Calculated properties

a mean-field microkinetic model on rev-vdW-DF2 (worse than guessing on published processes) run on ABC-type thermal Ir ALD on Ir(211) (A = Ir(hfac)(CO)2, B = O3, C = H2), doses: 10 Pa for 2 s then 100 Pa for 10 s then 100 Pa for 10 s, with 5 s purges, hfac: hexafluoroacetylacetonate (remark: this model missed its lab check; every site acts as a step edge in the model; the precursor already loosens a ligand as it lands; the model has no sink for the precursor's carbon, so any that stays limits growth; etching; that may be false, as this functional puts deposition too far uphill; the outcome rests on a by-product's vapour pressure, which is very unsure; etching may be this functional's error) finished: net Ir gain per ALD cycle at a substrate temperature of 400 °C = -2.2 atoms/nm²